[ωB97M-V//ωB97X-D3(BJ)] vapor-phase oxidative addition (OA) step RhCl(CO) + SiH2Cl2 → Rh(SiH2Cl)Cl2(CO) (remark: this method missed its lab check on activation energies; a lower saddle may exist): ΔHTS (298 K, singlet, step 1 of 2, vs. separated reactants) = -25.7 kJ/mol
[ωB97M-V//ωB97X-D3(BJ)] vapor-phase oxidative addition (OA) step Ru(CO)3 + CH3CH2I → Ru(C2H5)I(CO)3 (remark: this method missed its lab check on activation energies; a lower saddle may exist; part of the path wasn't followed, so the barrier may be higher; backside and radical paths weren't searched): relative enthalpy ΔH of the singlet TS at 298 K (separated reactants as zero) = -69.7 kJ/mol
[ωB97M-V//ωB97X-D3(BJ)] gas-phase ligand exchange Mo(CH2CHCH2)Cp(CO)2 + BH3 → MoHCp(CO)2 + BH2CH2CHCH2 (remark: not checked against measurements): ΔHTS (298 K, singlet, step 1 of 2, vs. separated reactants) = 40.5 kJ/mol
[ωB97M-V//ωB97X-D3(BJ)] vapor-phase ligand metathesis of Ni(CH2CHCH2)2 with AlCl3 giving Ni(CH2CHCH2)Cl and Al(CH2CHCH2)Cl2 (remark: not checked against measurements; a lower saddle may exist): ΔHTS (298 K, singlet, step 1 of 2, vs. separated reactants) = -45.7 kJ/mol
[r2SCAN-D4//ωB97X-D3(BJ)] gas-phase ligand exchange WOCl4 + Al(N(CH3)2)3 → WO(N(CH3)2)Cl3 + Al(N(CH3)2)2Cl (remark: not checked against measurements): ΔHTS (298 K, singlet, step 2 of 2, vs. separated reactants) = -100.3 kJ/mol
[r2SCAN-D4//ωB97X-D3(BJ)] the gas-phase addition MoO2Br2 + HCHO → Mo(HCOO)(OH)Br2 (remark: not checked against measurements): H(TS) − H(separated reactants) at 298 K for triplet step 2 of 2 = 208.3 kJ/mol
[PBE0-D3(BJ)//ωB97X-D3(BJ)] vapor-phase abstraction reaction of RhCl(CO)2 with hydrogen atoms producing Rh(CO)2 and HCl (remark: the same calculation in ωB97M-V missed its lab check on activation energies; the saddle lies below the separated products; part of the path wasn't followed, so the barrier may be higher): transition-state enthalpy at 298 K (relative to the separated reactants, doublet path) = -110.3 kJ/mol
[PBE0-D3(BJ)//ωB97X-D3(BJ)] gas-phase reaction Mo(MeCp)(CO)2(NO) + Si(NH2)4 → Mo(NH2)(CO)2(NO) + Si(NH2)3(cyclo[C(CH3)CHCHCHCH]), second reactant: a molecular model of an amino group; surface modeled: silicon nitride (remark: not checked against measurements; another of the model's groups binds in the highest saddle, which may lie too low): ΔHTS (298 K, singlet, step 2 of 2, vs. separated reactants) = 136.9 kJ/mol
[PBE0-D3(BJ)//ωB97X-D3(BJ)] abstraction reaction MoO2I2 + CH3 → MoO2I + CH3I in the gas phase (remark: the same calculation in ωB97M-V missed its lab check on activation energies; the saddle lies below the separated products; part of the path wasn't followed, so the barrier may be higher): transition-state enthalpy at 298 K (relative to the separated reactants, doublet path) = 8.9 kJ/mol
[PBE0-D3(BJ)//ωB97X-D3(BJ)] the gas-phase ligand exchange Rh(CH2CHCH2)3 + Al(C2H5)3 → Rh(CH2CHCH2)2(C2H5) + Al(CH2CHCH2)(C2H5)2 (remark: not checked against measurements; DFT didn't confirm the whole path; part of the path wasn't followed, so the barrier may be higher): ΔHTS (298 K, singlet, step 1 of 2, vs. separated reactants) = 9.6 kJ/mol
[ωB97M-V//ωB97X-D3(BJ)] the gas-phase protolysis TaI5 + N2H4 → Ta(NH2NH)I4 + HI (remark: this method missed its lab check on activation energies): ΔHTS (298 K, singlet, step 1 of 2, vs. separated reactants) = -50.2 kJ/mol
[ωB97M-V//ωB97X-D3(BJ)] homogeneous gas reaction MoOCl4 + BH3 → MoH(BH2O)Cl4 (addition route) (remark: not checked against measurements; one step's saddle wasn't found in DFT): ΔHTS (298 K, singlet, step 1 of 2, vs. separated reactants) = 11.7 kJ/mol
[PBE0-D3(BJ)//ωB97X-D3(BJ)] gas-phase ligand exchange between Ir(acac)(CO)2 and SiH2Cl2 forming IrCl(CO)2 and SiH2ClOC(CH3)(CHC(CH3)(O)), acac: acetylacetonate (remark: not checked against measurements): ΔHTS (298 K, singlet, step 1 of 2, vs. separated reactants) = 81.0 kJ/mol
[r2SCAN-D4//ωB97X-D3(BJ)] vapor-phase ligand metathesis of TiBr4 with Al(C2H5)3 giving Ti(C2H5)Br3 and Al(C2H5)2Br (remark: not checked against measurements): ΔHTS (298 K, singlet, step 1 of 2, vs. separated reactants) = -15.9 kJ/mol
[PW6B95-D3(BJ)//ωB97X-D3(BJ)] gas-phase ligand exchange Rh(cod)Cp + Al(CH3)3 → Rh(CH3)(cod) + Al(CH3)2Cp, cod: 1,5-cyclooctadiene (remark: not checked against measurements): ΔHTS (298 K, singlet, step 1 of 2, vs. separated reactants) = 50.0 kJ/mol
[PBE0-D3(BJ)//ωB97X-D3(BJ)] the gas-phase ligand exchange Ru(C2H5)Cp(CO)2 + Al(CH3)3 → Ru(CH3)Cp(CO)2 + Al(C2H5)(CH3)2 (remark: not checked against measurements; a lower saddle may exist): ΔHTS (298 K, singlet, step 1 of 2, vs. separated reactants) = 110.5 kJ/mol